[MACE-MPA-0 (machine-learned potential)] La-Ga compound La5Ga2 [C2/c, No. 15], point defect Cd_Ga, 1 of 8 replaced: substitution energy = 0.5 eV
[r2SCAN+rVV10] rhodium copper selenide (RhCuSe4) [P2/m, No. 10], point defect Fe_Cu, 1 of 4 replaced (remark: doubtful: it includes the strain energy of another functional's geometry): substitution energy = 0.1 eV
[DFT-PBEsol] full-Heusler MnCo2Ge, point defect Cu_Ge, 1 of 8 replaced: substitution energy = 1.4 eV
[DFT-HSE06] Hf5Si4 [P41212], As substituting for Si (site 1 of 2), 1 in 16 (remark: doubtful: it includes the strain energy of another functional's geometry): substitution energy = -0.4 eV
[AM05] MgB7 [Imma], B-site Zn (site 1 of 5), sublattice concentration 1/28 (remark: doubtful: it includes the strain energy of another functional's geometry): substitution energy = 3.4 eV
[DFT (LDA)] Cd3 Hg3 S2 Te4 [Pm, No. 6], point defect Se_Te (site 2 of 4), 1 of 8 replaced: substitution energy = -0.2 eV
[DFT-PBEsol] Cs1 H1 Na1 P1 [P3m1, No. 156], point defect Mg_Na, 1 of 9 replaced: substitution energy = 0.5 eV
[r2SCAN+D3(BJ)-ATM] S2 Se4 Sn2 Ti1 [P-3m1, No. 164], point defect Sc_Ti, 1 of 4 replaced (remark: doubtful): substitution energy = -0.8 eV
[DFT (LDA)] La-Ag-Zn-Al compound La4AgZn2Al [R-3m, No. 166], point defect Sn_Al, 1 of 4 replaced (remark: doubtful: it includes the strain energy of another functional's geometry): substitution energy = -0.8 eV
[r2SCAN+rVV10] strontium calcium gold nitride (SrCaAuN) [P2_1/m, No. 11], point defect Pb_Ca, 1 of 8 replaced (remark: doubtful): substitution energy = 1.7 eV
[AM05] Mg-Co compound Mg4Co [I4/m, No. 87], point defect Cd_Mg, 1 of 20 replaced (remark: doubtful: it includes the strain energy of another functional's geometry): substitution energy = -0.2 eV
[MACE-MPA-0 (machine-learned potential)] B1 Hf4 N2 [Cmcm, No. 63], point defect O_N, 1 of 12 replaced: substitution energy = -1.7 eV
[MACE-MPA-0 (machine-learned potential)] Fe-Pt compound Fe4Pt [I4/m, No. 87], point defect Ga_Pt, 1 of 5 replaced: substitution energy = -0.1 eV
[r2SCAN+rVV10] As2Se3 (arsenic selenide) [C2/m, No. 12], point defect Cu_As (6-fold site), 1 of 12 replaced: substitution energy = 0.7 eV
[PET-OMat-S (machine-learned potential)] Ca-Ga compound CaGa4 [I4/mmm, No. 139], point defect La_Ca, 1 of 9 replaced: substitution energy = -0.7 eV
[DFT (LDA)] TiSn3SSe7 [Pm], Te substituting for Se (site 3 of 7), 1 in 14 (remark: doubtful: it includes the strain energy of another functional's geometry): substitution energy = 0.5 eV